[PET-MAD-S 1.6 (machine-learned potential)] orthorhombic La2ScPd4Sb3 (C222, no. 21), Y substituting for La, sublattice concentration 1/6: substitution energy E_sub = 0.50 eV
[HSE06+BSE] monoclinic LuOCl (C2/m, no. 12) (remark: doubtful): exciton binding energy (lowest direct state) = 0.963 eV, refractive index at 589 nm including excitonic effects = 2.020
[DFT-PBEsol] tetragonal AuAlS2(101) surface (P4_2/m, no. 84), t_film = 8.3 Å: E_surf = 0.39 J/m²
[PBEsol+D3(BJ)] cubic ordered SrTe0.75S0.25 (Pm-3m, no. 221): cell volume per atom = 32.5 Å3/atom
[DFT-r2SCAN] tetragonal Ir (I4/mmm, no. 139): a-axis length = 2.720 angstrom, c = 3.841 angstrom
[DFT-PBEsol] hexagonal SrPdAg4 (P-6m2, no. 187): average DOS within approximately ±0.4 eV of the Fermi level = 0.293 states/eV per atom
[r2SCAN+rVV10] cubic Ba2ScFeO6 (Fm-3m, no. 225), neutral Sc vacancy, 40-atom cell, chemical potentials of the pure elements (remark: not the ground state): E_f = 12.58 eV
[DFT-PBEsol] PtTa2Se6, two-dimensional crystal: work function φ = 5.03 eV